Q: What does r²SCAN give for Sr2IrPtSi2 (P-4m2, #115)?
A: The energy of formation is -0.81 eV/atom.

Q: What does PET-OMat-S (machine-learned potential) give for SnC12Si (R3m)?
A: The energy of formation is 0.69 eV/atom.

Task: estimate the r2SCAN+D3(BJ) result for C16H48Ge4Ga2P2 (P-1).
Answer: energy of formation -0.18 eV/atom

Q: What does GGA-PBEsol give for Ca2Li4Zn3Ga (P-4m2, #115)?
A: The energy of formation is -0.11 eV/atom.

Experimentally, InAs (F-43m) has a formation enthalpy of -58.6 kJ/mol (298 K).
Task: estimate the HSE result for InAs (Cmcm, #63) (remark: doubtful: it includes the strain energy of another functional's geometry).
Answer: energy of formation -0.08 eV/atom

Task: estimate the GGA-PBEsol result for ordered Sn0.5Ge0.5O2 (Cmmm, #65).
Answer: energy of formation -1.74 eV/atom

Task: estimate the r2SCAN+SOC result for Pb2CdS2Se (C2, #5) (remark: doubtful: it includes the strain energy of another functional's geometry).
Answer: energy of formation -0.59 eV/atom

Q: What does MACE-MPA-0 (machine-learned potential) give for Mo4AuGeC2 (P-6m2, #187)?
A: The energy of formation is -0.06 eV/atom.

Task: estimate the r²SCAN result for V2S3 (R-3c).
Answer: energy of formation -1.06 eV/atom

Q: What does HSE give for UCuGa (P-62m, #189) (remark: doubtful: it relaxed to a cell whose proportions differ from the given one's by over 8%)?
A: The energy of formation is -0.35 eV/atom.

Q: What does HSE give for HfFeSb (P6_3mc, #186) (remark: doubtful: it includes the strain energy of another functional's geometry)?
A: The energy of formation is -0.25 eV/atom.

Q: What does optB86b-vdW give for Ca2VO4 (I4/mmm, #139) (remark: doubtful: it includes the strain energy of another functional's geometry)?
A: The energy of formation is -3.06 eV/atom.

Q: What does optB88-vdW give for Hf2NbGe2 (P4/mbm, #127) (remark: doubtful: it includes the strain energy of another functional's geometry)?
A: The energy of formation is -0.60 eV/atom.

Q: What does SOGGA give for Sn3Se2Te (Cmc2_1, #36) (remark: doubtful: it includes the strain energy of another functional's geometry)?
A: The energy of formation is -0.23 eV/atom.

Task: estimate the GGA-PBEsol result for Sc2Co2Zn (Immm, #71).
Answer: energy of formation -0.37 eV/atom

Task: estimate the r2SCAN-L result for ordered Hf0.5Ti0.5SiC2 (P3m1, #156).
Answer: energy of formation -0.20 eV/atom